LaMgPd2Ge2 in P-3m1 by DFT-r2SCAN -> spectral position of the reflectivity minimum 580 nm, reflectance at the dip 35 %
Y2Ag2SeS3 in Cm by DFT-r2SCAN -> Pugh's ratio B/G 2.17, longitudinal elastic wave velocity (v$_{l}$) 4.58 km s⁻¹, shear sound velocity 2.45 km s⁻¹, average speed of sound 2.73 km s⁻¹, Debye characteristic temperature 288 K, glass limit of κ$_{lat}$ 0.66 W/mK
C$_{5}$H$_{7}$N$_{11}$O$_{6}$ in P$\bar{1}$ by r2SCAN+rVV10 shifted to the HSE06 gap -> refractive index at 589 nm for light polarized at 43° to b 1.67, principal refractive index at 589 nm (20° from a) 1.84, refractive index at 589 nm at 34° to the c axis 2.00
BaZr3N4 in P63/mmc by DFT-r2SCAN -> plasma energy 4.63 eV, rms band velocity at the Fermi level 6.91 ×10⁵ m/s, product of resistivity and mean free path 16.8 ×10⁻¹⁶ Ω m², minimum plasma frequency 4.50 eV, largest principal plasma frequency 4.70 eV, resistivity–mean free path product along the best axis 15.3 ×10⁻¹⁶ Ω m²
Ca2PuTe3 in Immm by r2SCAN+rVV10 -> shortest Ca–Te distance 3.16 Å, shortest Pu–Te distance 3.18 Å
Ta$_{4}$InC$_{2}$S in P$\bar{6}$m2 by DFT-r2SCAN -> hyperbolic window width 0.00 eV, interband ε$_{2}$ averaged over 800–2500 nm 45
Sr$_{3}$Pd$_{2}$As$_{3}$ in Cmcm by r2SCAN+rVV10 -> mean Sr Bader volume 19.2 Å^3, mean Pd Bader volume 24.5 Å^3, mean As Bader volume 29.2 Å^3
CuTcO$_{4}$ in Cmcm by DFT-HSE06 -> computed minimum vertical gap between the valence and conduction bands 1.11 eV, bandgap calculated with spin–orbit coupling (SOC) 1.02 eV